Calculated properties

Calculations on Y2ScAl6 (P6/mmm) with DFT (r2SCAN) yield a B_0 of 81 GPa.

Calculations on Hf2CuSb3 (P-4m2) with DFT (r2SCAN) yield a B_0 of 102 GPa.

Calculations on C12H14BiBr5N2 (P21/c, #14) with r2SCAN+rVV10 yield a B_0 of 16 GPa.

With r2SCAN+rVV10, we obtain for AsSbSr2Zn (Cmc21, #36) a B_0 of 44 GPa.

Calculations on Ba2GaAsN (P21/m) with r2SCAN+rVV10 yield a B_0 of 48 GPa.

With DFT (r2SCAN), we obtain for As4BeCdSi2 (I-4, #82) a B_0 of 75 GPa.

Calculations on Fe2Co (Cmcm) with DFT (r2SCAN) yield a B_0 of 194 GPa.

Calculations on Ni2Se4V (P-42m, #111) with r2SCAN+rVV10 yield a B_0 of 27 GPa.